Q: What does HSE06 give for Mg3BN3 (space group P4/mmm) (+2% biaxial strain parallel to (001), zero out-of-plane strain)?
A: The calculated band gap is 1.12 eV.

Task: estimate the PBEsol+DMFT result for LiZrPdGa (space group F-43m).
Answer: max. long-lived d moment (PM state) 0.000 Bohr magnetons and highest instantaneous on-site magnetic moment of the d electrons 0.837 Bohr magnetons

Task: estimate the PBEsol result for MgNiP (space group I4/mmm).
Answer: volume 13.9 Å³ per atom

Task: estimate the WC result for MoGe2C3 (space group P3m1).
Answer: mean density of states in a window of roughly ±0.2 eV centred on EF 0.217 states/eV per atom